DFT results

PdNbZrHf (P4mm, #99) by r2SCAN meta-GGA -> volume 19.1 Å³/atom
Tb3NS3 (Pnma) by r2SCAN meta-GGA -> volume 21.2 Å³/atom